Compound & Space group & Case & Functional & Remark & E$_{f}$ [eV/atom] \\
\hline
S2 Se4 Sn3 & P3m1 & - & r²SCAN-L & doubtful: it includes the strain energy of another functional's geometry & -0.43 \\
Pt2 Si1 Sn1 Ti2 & P$\bar{4}$m2 & - & DFT (LDA) & doubtful: it includes the strain energy of another functional's geometry & -0.89 \\
C2 Y3 & P$\bar{3}$m1 & - & DFT (r2SCAN) & - & -0.49 \\
Ba2 Hg1 O3 & R$\bar{3}$m & - & DFT-PBEsol & - & -1.97 \\
ordered ScSe$_{0.5}$Te$_{0.5}$ & R$\bar{3}$m & - & hybrid DFT (HSE06) & doubtful: it includes the strain energy of another functional's geometry & -1.52 \\
Ca1 Mg1 Pd6 & P4/mmm & - & SCAN & doubtful: it includes the strain energy of another functional's geometry & -0.50 \\
Al3 As2 B1 N2 & Cm & - & DFT (r2SCAN) & - & -0.65 \\
Bi3 Sc1 Se4 Te2 & Cm & - & MS0 & doubtful: it includes the strain energy of another functional's geometry & -0.59 \\
Ba1 Mg3 O4 & Cmmm & - & DFT-PBEsol & - & -2.36 \\
AlTlSb2 & I-42d & - & DFT-PBEsol & - & 0.03 \\
Br6 In1 Pb1 Sc1 & P312 & - & PET-OMat-S (machine-learned potential) & - & -1.39 \\
As1 Ba1 O3 & Fm$\bar{3}$m & - & DFT (LDA) & - & -2.31 \\
InAl4SbAs4 & Imm2 & - & DFT-PBEsol & - & -0.30 \\
Hf1 Li1 Pb1 Rh1 & F$\bar{4}$3m & - & DFT (r2SCAN) & - & -0.54 \\
Ca4 Cd1 Se6 Sr1 & C2/m & - & DFT (r2SCAN) & - & -2.03 \\
Hg2 P4 Pb1 Sn1 & I$\bar{4}$ & - & r²SCAN+SOC & - & 0.06 \\
Li4 Rb4 Se1 Te3 & I4mm & - & DFT (r2SCAN) & - & -1.28 \\
KHBr2 & P63/mmc & - & r²SCAN+D3(BJ) & - & -1.25 \\
Nb1 Ta1 W1 & Amm2 & - & hybrid DFT (HSE06) & - & -0.04 \\
Cu1 Ga1 Hg1 Te3 & Cm & - & PET-OMAD-S (machine-learned potential) & - & -0.18 \\
B1 F1 S1 & R3m & - & PET-MAD-S 1.6+D3(BJ) (machine-learned potential) & - & -1.66 \\
C2 Mo2 V1 & R$\bar{3}$m & - & MS1 & - & -0.16 \\
Ca3 Lu2 Ni6 Y1 & Cmmm & - & DFT (r2SCAN) & - & -0.18 \\
Au1 Ta1 & P4/nmm & 2:2 superlattice & DFT (LDA) & - & -0.11 \\